Simulation summary

monoclinic PbTi$_4$O$_9$ [C2] by GGA-PBEsol -> static dielectric constant 29.5
Na2Mg2PSb [P4mm] by GGA-PBEsol (remark: doubtful) -> static dielectric constant 18.7
Ba2PdSe [R-3m] by GGA-PBEsol (remark: doubtful) -> static dielectric constant 18.8
B-Ta2O5 [C2/c], -0.5% biaxial strain in the (001) plane by GGA-PBEsol -> static dielectric constant 31.6; vs measured: unstrained Ta2O5 (amorphous): static permittivity 25
rhombohedral K$_2$H$_6$GeO$_6$ [R$\bar{3}$] by r²SCAN -> static dielectric constant 6.2
monoclinic ordered NaAlS$_{1.5}$Te$_{0.5}$ [C2] by GGA-PBEsol -> static dielectric constant 8.4
rhombohedral ordered Zn$_{0.5}$Hg$_{0.5}$TiO$_3$ [R3], +2.4% [0001] uniaxial strain, lateral dimensions fixed by GGA-PBEsol -> static dielectric constant 33.2
lime (CaO) by GGA-PBEsol -> static dielectric constant 15.7; vs measured: static permittivity 11.8 (ceramic, at 1 MHz)
tetragonal ordered MgSe$_{0.4}$Te$_{0.6}$ [I$\bar{4}$m2], +0.8% axial strain in the [001] direction by r²SCAN -> static dielectric constant 7.2
orthorhombic K$_2$Mg$_3$GeP$_4$ [C222] by GGA-PBEsol (remark: doubtful) -> static dielectric constant 14.9
monoclinic CuBi$_3$O$_6$ [P2/m] by GGA-PBEsol (remark: doubtful) -> static dielectric constant 45.6
CaSnAs2 [I-42d] by r²SCAN (remark: doubtful) -> static dielectric constant 15.1
TaIrSn [F-43m] by GGA-PBEsol -> static dielectric constant 26.7
MgZn3Se2STe [Pm] by r²SCAN -> static dielectric constant 9.0
rhombohedral RaSrS$_2$ [R$\bar{3}$m] by GGA-PBEsol -> static dielectric constant 13.3
cubic Sr$_6$ZrO$_8$ [Fm$\bar{3}$m], +4.5% axial strain in the [111] direction by GGA-PBEsol -> static dielectric constant 17.1
BaMgO2 [P3121] by GGA-PBEsol -> static dielectric constant 13.1
rhombohedral Na$_2$PbGeBr$_6$ [R3], external pressure of 3 GPa by GGA-PBEsol -> static dielectric constant 18.0
coesite (silicon(IV) oxide), -1.2% isotropic strain within the (100) plane by r²SCAN -> static dielectric constant 5.1; vs measured: unstrained SiO2 (amorphous, quartz glass): static permittivity 3.8
tetragonal Rb$_2$KTcO$_4$ [I$\bar{4}$], external pressure of 7.5 GPa by GGA-PBEsol (remark: doubtful) -> static dielectric constant 7.1
hexagonal BaCdOSe [P6$_3$mc], +1.5% biaxial (0001) strain at constant perpendicular cell length by r2SCAN+D4 -> static dielectric constant 11.6
tetragonal dilithium oxide (Li$_2$O) [P4$_2$/mnm], -3.6% biaxial (110) strain at constant perpendicular cell length by GGA-PBEsol -> static dielectric constant 7.3; vs measured: unstrained Li2O (Fm-3m): static permittivity 8.1 (single crystal, 298 K)
rhombohedral ordered Ga$_{0.8}$Al$_{0.2}$P$_{0.6}$As$_{0.4}$ [R3m], -3% isotropic strain within the (10$\bar{1}$0) plane by GGA-PBEsol (remark: doubtful) -> static dielectric constant 12.7
rhombohedral ordered In$_{0.2}$Sc$_{0.2}$Al$_{0.6}$N [R3m], -1.2% axial strain in the [0001] direction by r²SCAN -> static dielectric constant 10.0